Simulation summary

| Crystal | Space group | Case | Theory | Cell volume per atom [Å3/atom] |
|---|---|---|---|---|
| KAgH2S2 | P-4m2 | at 8 GPa | GGA-PBEsol | 14.5 |